First-principles data

crystal, space group, system, functional, computed band gap [eV]
NbRh3, Pm-3m, -3% biaxial strain in the (111) plane, MS0, 0.00
Zn2HgBiI3, Pm, -, r²SCAN, 0.00
CdInAsS, "R3m, #160", +0.75% strain applied along the [0001] axis, r²SCAN-L, 0.30
intermetallic RuRh₃, "P6₃/mmc, #194", -, HISS+SOC, 0.00
Ga₂Al₂PAs₃, "Pmm2, #25", -, HSE06, 1.99
Ba₃SSe₂, "P3̄m1, #164", -, M06-HF, 7.46
FrCs₄HBr₄, "I4/m, #87", -, HSE06, 3.84
CaTiF₆ (calcium titanium fluoride), "Fm3̄m, #225", -, TPSSh, 6.19
ZrCu2SiGe, Cmcm, -, TM, 0.00
intermetallic Ti₄NiAg, "Cmmm, #65", -, HISS+SOC, 0.00
Ba₂CrSbSO₅, "I4mm, #107", -, PBEsol, 0.00
FrAlTe2, P63/mmc, -, HSE06, 1.30
Mg₃Zn₃S₄Se₂, "P4mm, #99", using the Mg₃Cd₃S₄Se₂ cell parameters, PBEsol, 0.23
intermetallic BaMg₂Cu₂, "I4/mmm, #139", "under uniaxial strain of +1.5% in the [001] direction, other dimensions fixed", HSE06, 0.00
SnWS₂Se₂, "P6̄m2, #187", -, rVV10, 0.00
intermetallic Hf₂ZrRh, "P4/mmm, #123", +0.8% strain applied along the [110] axis, HSEsol+SOC, 0.00